Calculations on Au_Ni (14-fold site) in hexagonal Ni₂Ge (space group P6₃/mmc, no. 194) (substituted fraction x = 1/24) with GGA-PBEsol yield a substitution energy of 1.1 eV.
With GGA-PBEsol, we obtain for cubic Mn₈FeNi₃As₄ (space group P-43m, no. 215) a volume of 12 Å³ per atom.
Calculations on tetragonal Ru₂Ir₉Co (space group P4/mmm, no. 123) with GGA-PBEsol yield a lattice constant a of 3.792 Å and a lattice constant c of 11.38 Å.
Calculations on Ga_Si in τ4-FeAl₃Si₂ (space group Pbcn, no. 60) (substituted fraction x = 1/8) with TASK yield a density of states within about 0.4 eV of the Fermi level of 0.227 states/eV per atom.
Calculations on tetragonal Ca₃Ag₂ (space group P4/mbm, no. 127) with MS0 (remark: doubtful: it includes the strain energy of another functional's geometry) yield an energy of formation of -0.3 eV per atom.
With GGA-PBEsol, we obtain for orthorhombic Al₃GaSb₂As₂ (space group Cmm2, no. 35) (remark: doubtful) a mean electron mass of 0.12 electron masses.
With HSE, we obtain for orthorhombic Nb₄CoAg₂ (space group Cmmm, no. 65) a longitudinal speed of sound in a polycrystal of 5.578 km/s, a transverse speed of sound in a polycrystal of 2.988 km/s and an elastic Debye temperature of 390.6 K.
With r²SCAN, we obtain for Se_P in cubic Sr₃MgP (space group Pm-3m, no. 221) (substituted fraction x = 1/8) (remark: doubtful) a substitution energy of -1.3 eV.
With GGA-PBEsol, we obtain for v_Sc× in orthorhombic ScZnVO₄ (space group Imma, no. 74) (28-atom supercell) a density of states within about 0.4 eV of the Fermi level of 0.332 states/eV per atom, a spin polarisation near the Fermi level of 88.45 % and a net spin moment of the cell of 4.99 μB.
With GGA-PBEsol, we obtain for monoclinic Mg₄Au₆InHg (space group P2/m, no. 10) a volume of 18 Å³ per atom.
With r²SCAN, we obtain for the (11-20) rhombohedral Mn₂Fe₅Co surface (space group R3m, no. 160) (d_slab = 4.8 Å) (remark: doubtful) a surface energy of 0.4 J/m².
Calculations on V_Ta× in rhombohedral YTa₂Ni₉ (space group R-3m, no. 166) (36-atom cell, chemical potentials of the pure elements) with GGA-PBEsol yield a defect formation energy of 2.7 eV.